{"compound": "α-quartz silica", "system": "O_i, energetically preferred configuration in each charge state", "method": "HSE06 hybrid DFT", "remark": "the supercell may bias an open shell's anisotropy; not checked against measurements", "ε(0/-1) − E_VBM at ΔV/V = -1.5% (hydrostatic) [eV]": 4.163, "ε(0/-1) − E_VBM at ΔV/V = +1.5% (hydrostatic) [eV]": 4.208, "CTL (0/-1) referenced to the valence band edge, -2% in-plane biaxial strain on (001) [eV]": 4.169, "CTL (0/-1) from the valence band edge at -1% strain, [100] uniaxial loading, most favourable orientation [eV]": 4.164, "CTL (0/-1) from the valence band edge at +1% strain, [100] uniaxial loading, most favourable orientation [eV]": 4.157}
{"compound": "bare TiN(100)", "system": "bis(ethylcyclopentadienyl)ruthenium adsorbed on a full inhibitor layer of aniline (bound by aniline → C6H6N* + ½ H2; 4.5 per nm²), 1.78 nm² cell", "method": "r2SCAN+rVV10", "minimum Ru(molecule)–H(inhibitor) distance [Å]": 3.14, "elevation of the precursor's Ru above the highest non-hydrogen atom of the undisturbed layer [Å]": 3.5, "q_Bader of the adsorbed molecule [e]": 0.01}